First-principles data

compound & symmetry & system & theory & remark & highest Γ-point phonon frequency [cm-1] \\
\hline
tetragonal ZnBe$_4$Se$_5$ & I$\bar{4}$m2 & - & r2SCAN & without LO-TO splitting & 589 \\
tetragonal Ag$_2$LaGeSi & I4mm & under biaxial strain of +2.4% in the (001) plane & HISS & without LO-TO splitting & 367 \\